According to r²SCAN, Au2ZnAl2 (Pmmn) has a net spin moment of 0.00 μB per atom.
At the r²SCAN level, Ac5Pt2O12 (C2/m, #12) (remark: the magnetic order is undecided) shows a net spin moment of 0.05 μB per atom.
According to r2SCAN+rVV10, Sr4Nb5O15 (C2/m) has a net spin moment of 0.00 μB per atom.
At the vdW-DF3-opt2 level, Ho2SCl2 (R-3m, #166) (remark: 4f moments left out) shows a net spin moment of 0.00 μB per atom.
At the r2SCAN+U level, CaMg3Ti4O12 (Im-3, #204) shows a net spin moment of 0.00 μB per atom.
According to HSE, defect chalcopyrite CdGa2Te4 has a net spin moment of 0.00 μB per atom.
According to r2SCAN+rVV10, AlSiTe3 (P-31m, #162) has a net spin moment of 0.00 μB per atom.
At the r²SCAN level, Ca2GaSn (Amm2, #38) shows a net spin moment of 0.00 μB per atom.
According to r²SCAN, Ca5Sn3O (I4/mcm, #140) (remark: the magnetic order is undecided) has a net spin moment of 0.05 μB per atom.
At the r2SCAN+rVV10 level, Ra2PrInTe5 (Cmc21, #36) (remark: 4f moments left out) shows a net spin moment of 0.00 μB per atom.
According to r²SCAN, Sc5Ag4Si6 (Immm, #71) has a net spin moment of 0.00 μB per atom.
According to r2SCAN+U, Cu2Cd3(PO4)4 (P1, #1) has a net spin moment of 0.00 μB per atom.
At the r2SCAN+U level, CuFe2V3O12 (P-1, #2) shows a net spin moment of 0.00 μB per atom.
According to r²SCAN, La3SbN2 (C2/m) has a net spin moment of 0.00 μB per atom.
According to rev-vdW-DF2, NaCu4Sb2 (R-3m, #166) has a net spin moment of 0.00 μB per atom.
At the rev-vdW-DF2 level, TaNb2WS8 (Imm2, #44) shows a net spin moment of 0.00 μB per atom.
At the r²SCAN level, FeCo3Ge (R3m, #160) shows a net spin moment of 1.54 μB per atom.
According to r2SCAN+rVV10, Tm5Sb2 (Cmcm, #63) (remark: 4f moments left out; the magnetic order is undecided) has a net spin moment of 0.02 μB per atom.
According to r2SCAN+rVV10, CaNdAlO4 (I4mm, #107) (remark: 4f moments left out) has a net spin moment of 0.00 μB per atom.
According to HSE, ZnIn3AsSe4 (P1, #1) has a net spin moment of 0.00 μB per atom.
According to r²SCAN, Co5Ni4 (I4/mmm, #139) has a net spin moment of 1.31 μB per atom.
According to r2SCAN+U, Cu11V6O26 (P-1) has a net spin moment of 0.00 μB per atom.
According to r²SCAN, TiWB3 (Cmcm, #63) has a net spin moment of 0.00 μB per atom.
At the r2SCAN+rVV10 level, CaNiIn2 (Cmcm, #63) shows a net spin moment of 0.00 μB per atom.
According to r²SCAN, Ho3O2Se (P-3m1, #164) (remark: 4f moments left out) has a net spin moment of 0.00 μB per atom.
At the rev-vdW-DF2 level, Ga2Te5 (C2/m, #12) shows a net spin moment of 0.00 μB per atom.
At the r²SCAN level, Sc3Ti2N4 (C2/m, #12) shows a net spin moment of 0.00 μB per atom.
According to r²SCAN, La5Ru2 (C2/c) has a net spin moment of 0.00 μB per atom.
According to r²SCAN, Ba4TiNb9O18 (P4/mmm, #123) has a net spin moment of 0.00 μB per atom.
At the r²SCAN level, SmCu4Ag (F-43m, #216) (remark: 4f moments left out) shows a net spin moment of 0.00 μB per atom.
According to r2SCAN+rVV10, Ca2Ni2Cu (Cmce, #64) has a net spin moment of 0.00 μB per atom.
At the HSE level, RbInBr4 (Pnna) shows a net spin moment of 0.00 μB per atom.